Calculated properties

| Compound | Symmetry | System | Method | Remark | E_f [eV per atom] | observed |
|---|---|---|---|---|---|---|
| Mg2SnO4 | I-42d | - | PBEsol | - | -2.2 | - |
| KHSe | P21/m | - | HSE06 | doubtful: it relaxed to a cell whose proportions differ from the given one's by over 8% | -0.8 | KHSe (R-3m): formation enthalpy = -35.9 kcal/mol (298 K) |
| Na2PbI4 | Imma | Imma configuration, 46% heteroatomic pairs | PET-OMat-S (machine-learned potential) | - | -1.1 | - |
| TaV2Mo3 | I4/mmm | - | PBEsol | - | -0.1 | - |
| Si2Te5 | C2/m | - | WC | doubtful: it relaxed to a cell whose proportions differ from the given one's by over 8% | 0.1 | - |
| AlP | P63/mmc | - | RPA@r²SCAN | doubtful: it includes the strain energy of another functional's geometry | -0.5 | AlP (zincblende, F-43m): formation enthalpy = -164.4 kJ/mol (298.15 K) |
| CdTiSO6 | P-31c | - | r2SCAN | - | -1.8 | - |
| K2Sb2Fe2O7 | P-3m1 | - | PBE+U | - | -1.8 | - |
| NiSnCl6 | R-3 | - | HSE06 | doubtful: it includes the strain energy of another functional's geometry | -1.0 | - |
| NiCu5 | P2/m | - | TM | doubtful: it includes the strain energy of another functional's geometry | 0.0 | - |
| In4GaAs3Sb2 | Imm2 | - | OFR2 | doubtful: it includes the strain energy of another functional's geometry | -0.1 | - |
| FeCo2Al3 | I4/mmm | I4/mmm configuration, 56% heteroatomic pairs | LDA | - | -0.6 | - |